Simulation summary

Crystal; Space group; Functional; Result
Li3Fe2(PO4)3; P2_1/c; HSE06; largest unsigned sphere-projected magnetic moment among iron sites 4.03 Bohr magnetons
Cs3NaHg2F9; P-3m1; HSE06; "largest unsigned sphere-projected magnetic moment among mercury sites 0.16 Bohr magnetons; largest unsigned sphere-projected magnetic moment among fluorine sites 0.12 Bohr magnetons"
CsNiBr3; P63/mmc; HSE06; largest unsigned sphere-projected magnetic moment among nickel sites 1.64 Bohr magnetons
RbSrUO4; I4mm; HSE06; largest unsigned sphere-projected magnetic moment among uranium sites 0.84 Bohr magnetons
GaVF6; R-3; HSE06; largest unsigned sphere-projected magnetic moment among vanadium sites 1.56 Bohr magnetons
CaCdMnF6; P4_2nm; HSE06; largest unsigned sphere-projected magnetic moment among manganese sites 4.28 Bohr magnetons
Ni4Ta2O9; P-3c1; HSE06; largest unsigned sphere-projected magnetic moment among nickel sites 1.72 Bohr magnetons
AmV(PO4)2; C2/m; HSE06; "largest unsigned sphere-projected magnetic moment among americium sites 5.54 Bohr magnetons; largest unsigned sphere-projected magnetic moment among vanadium sites 1.51 Bohr magnetons"